We ran PET-OMat-S (machine-learned potential) on BaMgAg2 [R-3m] and found that its enthalpy of formation is -0.27 eV/atom.
When CsRbLi2Zn2S4 [C2] is calculated with mBEEF, the enthalpy of formation is -1.25 eV/atom.
When ScCu4Ga [F-43m] is calculated with rev-vdW-DF2, the enthalpy of formation is -0.27 eV/atom.
When ordered Cd0.625Hg0.375S [P3m1] is calculated with r²SCAN+D3(BJ)-ATM+SOC, the enthalpy of formation is -0.64 eV/atom.
We ran rev-vdW-DF2 on Al3PAs2 [P3m1] (remark: doubtful: it includes the strain energy of another functional's geometry) and found that its enthalpy of formation is -0.54 eV/atom.
When ZrNbCN [Pmma] is calculated with DFT (PBEsol), the enthalpy of formation is -1.17 eV/atom.
We ran MACE-MPA-0 (machine-learned potential) on ordered CuIn0.5Ga0.5 [P4/mmm] and found that its enthalpy of formation is 0.06 eV/atom.
When HfWGa4 [F-43m] is calculated with DFT (PBEsol), the enthalpy of formation is 0.03 eV/atom.
We ran r2SCAN meta-GGA on BaCaPd2Al4 [Amm2] and found that its enthalpy of formation is -0.64 eV/atom.
We ran rVV10 on ordered SrMg0.5Zn0.5 [P4mm] (remark: doubtful: it relaxed to a cell whose proportions differ from the given one's by over 8%) and found that its enthalpy of formation is -0.07 eV/atom.
When Bi3SbSe2Te4 [R3m] is calculated with r²SCAN+D3(BJ)-ATM (remark: doubtful: it includes the strain energy of another functional's geometry), the enthalpy of formation is -0.27 eV/atom.
When chalcopyrite zinc tin nitride is calculated with optB88-vdW, the enthalpy of formation is -0.06 eV/atom.
We ran DFT (PBEsol) on B2PAs [I-42d] and found that its enthalpy of formation is -0.23 eV/atom.
We ran MACE-MPA-0 (machine-learned potential) on LuTiNO2 [I212121] and found that its enthalpy of formation is -2.80 eV/atom.
When Zr3WIn2C2 [P3m1] is calculated with DFT (PBEsol), the enthalpy of formation is -0.57 eV/atom.
When Ti2Mo2S5Se3 [P3m1] is calculated with rVV10, the enthalpy of formation is -0.98 eV/atom.
We ran r²SCAN+D3(BJ) on Bi4Se4I3Cl [Cm] and found that its enthalpy of formation is -0.65 eV/atom.
We ran r²SCAN+rVV10 on CdCu6Si [P-6m2] (remark: doubtful: it includes the strain energy of another functional's geometry) and found that its enthalpy of formation is 0.02 eV/atom.
When SnPb4S2Te3 [Cm] is calculated with r2SCAN meta-GGA, the enthalpy of formation is -0.51 eV/atom.
We ran rev-vdW-DF2 on La2AgSn [Fm-3m] and found that its enthalpy of formation is -0.55 eV/atom.
We ran r²SCAN+rVV10 on GaSnSe3 [P-31m] (remark: doubtful: it includes the strain energy of another functional's geometry) and found that its enthalpy of formation is -0.37 eV/atom.
When AgGa3As2Te2 [P-4m2] is calculated with DFT-LDA, the enthalpy of formation is -0.22 eV/atom.
We ran rMS-RPBEl on Co2LiSn [Fm-3m] and found that its enthalpy of formation is -0.01 eV/atom.
We ran HSE06+D3(BJ) on NbOFBr2 [C2] and found that its enthalpy of formation is -2.04 eV/atom.
We ran HSE06 hybrid DFT on Ni2In-type MnCoGe and found that its enthalpy of formation is -0.15 eV/atom.
We ran PET-OMat-S (machine-learned potential) on Sn3PbS3Se [Cm] and found that its enthalpy of formation is -0.46 eV/atom.
When Cs3SO4H [P-43m] is calculated with vdW-DF2, the enthalpy of formation is -1.62 eV/atom.
When CdAsP [I212121] is calculated with PET-OMAD-S (machine-learned potential), the enthalpy of formation is -0.05 eV/atom.
We ran r2SCAN meta-GGA on Pd2AlGa [P4/mmm] and found that its enthalpy of formation is -0.72 eV/atom.
We ran DFT-LDA on LiZnPtSn [F-43m] and found that its enthalpy of formation is -0.54 eV/atom.
We ran HSE06 hybrid DFT on MgBiS2I [C2/m] and found that its enthalpy of formation is -0.89 eV/atom.
When lithium metagermanate [Cmc21] is calculated with r2SCAN meta-GGA, the enthalpy of formation is -2.18 eV/atom.